manganese monoxide (space group I-4m2) by r2SCAN+U => OH adsorption free energy 0.55 eV
Co1 Hf1 La2 O6 (space group P21/c) by r2SCAN+U => OH adsorption free energy -0.04 eV, OER overpotential 0.45 V, reaction Gibbs energy ΔG of the OH-to-O step 1.63 eV, absolute deviation of the OH* → O* reaction free energy from 1.6 eV 0.03 eV
dolomite-type MnSn(BO3)2 by r2SCAN+U => OH adsorption free energy 1.47 eV
Cr1 Mo2 Nb1 O10 (space group Pmn21) by r2SCAN+U => OH adsorption free energy 1.22 eV, OER overpotential 0.71 V, reaction Gibbs energy ΔG of the OH-to-O step 1.08 eV
As2 Mn1 O7 Zn1 (space group P21/c) by r2SCAN+U => OH adsorption free energy 1.20 eV, OER overpotential 0.90 V, reaction Gibbs energy ΔG of the OH-to-O step 2.13 eV
Ag1 Ba2 O8 P2 (space group C2/m) by DFT (r2SCAN) => OH adsorption free energy 1.30 eV, OER overpotential 1.16 V, reaction Gibbs energy ΔG of the OH-to-O step 2.39 eV, absolute deviation of the OH* → O* reaction free energy from 1.6 eV 0.79 eV
double perovskite Ba2CoMoO6, face: (1 1 0) by r2SCAN+U => OH adsorption free energy -0.30 eV